Within PBEsol on r²SCAN+rVV10 geometries, FE HfO2(001) (Pca2_1) between Ni-terminated NiSi2(001) plates with no voltage across them (8 cation planes in the film, lattice mismatch taken up by straining the CaF2-type NiSi2, sharp-interface monodomain model, polarization relative to the cubic fluorite parent) (remark: the same calculation in HSE06 missed its lab check; the electrode is strained by up to 6.7%) is found to have a hole barrier (interface that the polarization points toward) of 1.53 eV. a ferroelectric orthorhombic (Pca2_1) ZrO2 (001) film sandwiched between short-circuited NiO2-terminated LaNiO3(001) electrodes (cation-plane thickness 8, cubic LaNiO3 perovskite electrodes strained to the film, idealized abrupt single-domain model, P measured from cubic fluorite) was studied in PBEsol with a finer k-mesh on r²SCAN+rVV10 geometries (remark: the same calculation in HSE06 missed its lab check; the electrode is strained by up to 5.7%; an electrode reconstructed; sensitive to spin; carriers spilled into the film in r2SCAN+rVV10, so barriers and fields reflect a pinned band edge, not the interface), where its hole barrier (interface that the polarization points away from) equals 0.14 eV and its hole barrier (interface that the polarization points toward) equals 0.12 eV.